First-principles data

With rev-vdW-DF2, we obtain for an ordered monolayer of the carboxylic acid C5H10O2 (R-COOH → RCOO* + H*, R = butyl, H* on a surface anion) on clean alpha-Al$_{2}$O$_{3}$ (1$\bar{1}$02) (remark: not checked against measurements; a small difference, which magnifies errors) a reaction energy per added molecule (on going from 2.74 to 4.11 per nm², negative if favourable) of -3.3 eV.
Calculations on an ordered monolayer of the amine C4H11N (R-NH2 → RNH2*, R = butyl) on pristine Re(0001) with optB88-vdW on rev-vdW-DF2 geometries (remark: not checked against measurements; a small difference, which magnifies errors) yield a reaction energy per added molecule (on going from 3.81 to 4.36 per nm², negative if favourable) of -0.6 eV and a reaction energy per added molecule (on going from 4.36 to 5.08 per nm², negative if favourable) of -1.2 eV.
Calculations on an ordered monolayer of the phosphonic acid C6H2F5O3P (R-PO(OH)2 → RPO3H* + ½ H2, R = pentafluorophenyl) on pristine Cu(100) with r2SCAN+rVV10 on rev-vdW-DF2 geometries (remark: not checked against measurements; a small difference, which magnifies errors) yield a reaction energy per added molecule (on going from 2.63 to 3.16 per nm², negative if favourable) of -2.9 eV and a reaction energy per added molecule (on going from 3.16 to 3.94 per nm², negative if favourable) of -3.0 eV.
Calculations on an ordered monolayer of the carboxylic acid C11H5F17O2 (R-COOH → RCOO* + H*, R = 1H,1H,2H,2H-perfluorodecyl, H* on a surface anion) on uncoated wurtzite-phase ZnO (10$\bar{1}$0) with rev-vdW-DF2 (remark: not checked against measurements; a small difference, which magnifies errors) yield a reaction energy per added molecule (on going from 1.99 to 2.39 per nm², negative if favourable) of -3.2 eV and a reaction energy per added molecule (on going from 2.39 to 2.98 per nm², negative if favourable) of -3.0 eV.
Calculations on an ordered monolayer of the thiol C6H5F9S (R-SH → RS* + ½ H2, R = 1H,1H,2H,2H-perfluorohexyl) on bare Pt(111) with rev-vdW-DF2 (remark: not checked against measurements; a small difference, which magnifies errors) yield a reaction energy per added molecule (on going from 2.50 to 3.00 per nm², negative if favourable) of -1.6 eV and a reaction energy per added molecule (on going from 3.00 to 3.75 per nm², negative if favourable) of -1.9 eV.
Calculations on an ordered monolayer of the thiol C11H24OS (R-SH → RS* + H*, R = 11-hydroxyundecyl, H* on a surface anion) on bare rutile TiO2(110) with rev-vdW-DF2 (remark: not checked against measurements; sensitive to the slab's thickness; a small difference, which magnifies errors; at one density or more, not every molecule is bonded to the surface; at one density or more, protons moved, so the layer isn't quite the equation's product) yield a reaction energy per added molecule (on going from 3.49 to 5.23 per nm², negative if favourable) of -1.1 eV.
Calculations on an ordered monolayer of the phosphonic acid C11H23O3P (R-PO(OH)2 → RPO3H* + ½ H2, R = undec-10-enyl) on pristine Ni(111) with BEEF-vdW on rev-vdW-DF2 geometries (remark: not checked against measurements; a small difference, which magnifies errors) yield a reaction energy per added molecule (on going from 3.21 to 3.85 per nm², negative if favourable) of -1.5 eV and a reaction energy per added molecule (on going from 3.85 to 4.81 per nm², negative if favourable) of -2.4 eV.
Calculations on an ordered monolayer of the sulfonic acid C4H10O3S (R-SO3H → RSO3* + H*, R = butyl, H* on a surface anion) on bare monoclinic ZrO2(-111) with r2SCAN+rVV10 on rev-vdW-DF2 geometries (remark: not checked against measurements; a small difference, which magnifies errors) yield a reaction energy per added molecule (on going from 2.25 to 4.51 per nm², negative if favourable) of -2.0 eV.
Calculations on an ordered monolayer of the carboxylic acid C8H8O2 (R-COOH → RCOO* + ½ H2, R = benzyl) on pristine Rh(111) with rev-vdW-DF2 (remark: not checked against measurements; a small difference, which magnifies errors) yield a reaction energy per added molecule (on going from 3.22 to 4.02 per nm², negative if favourable) of -1.4 eV and a reaction energy per added molecule (on going from 4.02 to 4.60 per nm², negative if favourable) of 0.3 eV.
With rev-vdW-DF2, we obtain for an ordered monolayer of C6H6O (R-OH → RO* + H*, R = phenyl, H* on a surface anion) on bare rutile GeO2(110) (remark: not checked against measurements; sensitive to the slab's thickness; a small difference, which magnifies errors; at one density or more, protons moved, so the layer isn't quite the equation's product) a reaction energy per added molecule (on going from 3.74 to 4.20 per nm², negative if favourable) of -1.1 eV.
Calculations on an ordered monolayer of the phosphonic acid C8H19O3P (R-PO(OH)2 → RPO3* + H2, R = octyl) on bare Al(111) with BEEF-vdW on rev-vdW-DF2 geometries (remark: not checked against measurements; a thicker slab binds a little more weakly; a small difference, which magnifies errors) yield a reaction energy per added molecule (on going from 3.63 to 4.15 per nm², negative if favourable) of -3.0 eV.
Calculations on an ordered monolayer of the phosphonic acid C12H27O3P (R-PO(OH)2 → RPO3H* + H*, R = dodecyl, H* on a surface anion) on clean rutile SnO$_{2}$(110) slab with BEEF-vdW on rev-vdW-DF2 geometries (remark: not checked against measurements; sensitive to the slab's thickness; a small difference, which magnifies errors; at one density or more, a proton has passed between the heads, so the equation gives their average form; at one density or more, protons moved, so the layer isn't quite the equation's product) yield a reaction energy per added molecule (on going from 2.33 to 3.11 per nm², negative if favourable) of -2.4 eV.